Computed values

* a free-standing (001) film of 2 cation layers cut from tetragonal (P42/nmc) HfO2, indexed on a 3.6 × 3.6 × 5.2 Å cell, with 2 H2O taken up on each face per 25 Å² cell: r2SCAN on r2SCAN+rVV10 geometries (remark: not checked against measurements; the film left that phase as it relaxed, and what it became depends on the search; sensitive to the arrangement of H) size of the vacuum-level shift from one face to the other 0.01 eV
* a free-standing (001) film of 6 cation layers cut from antipolar orthorhombic (Pbca) Hf0.5Zr0.5O2, indexed on a 10.0 × 5.2 × 5.1 Å cell, Hf and Zr in alternate planes, with 5 H2O taken up on each face per 53 Å² cell: r2SCAN+rVV10 (remark: not checked against measurements; some molecules are loosely bound and turn easily; sensitive to the arrangement of H) size of the vacuum-level shift from one face to the other 0.01 eV, IP − IP_bare (each from the bulk valence band edge and averaged over both faces) -0.78 eV
* a free-standing (110) film of 8 cation layers cut from monoclinic (P21/c) ZrO2, with 1 HCl taken up on each face per 39 Å² cell: LDA on r2SCAN+rVV10 geometries (remark: not checked against measurements; sensitive to the arrangement of H) size of the vacuum-level shift from one face to the other 0.00 eV